DFT results

Task: estimate the GGA-PBEsol result for a sheet of Ge2SSe.
Answer: E_vac − E_CBM 3.38 eV

Q: What does PET-OMat-S (machine-learned potential) give for CdSn2SeTe2 (P3m1)?
A: The volume per atom is 30.1 Å3/atom.